Within r2SCAN, glassy Al0.55Si0.38Y0.07O1.271N0.279 (remark: a learned potential made the glass) is found to have a static dielectric constant of 7.805.
amorphous La46Si39Ta15 oxynitride with 39% N was studied in a learned potential, where its density equals 5.567 g/cm³, its number density equals 67.954 atoms/nm³ and its mean coordination of the cations equals 5.658.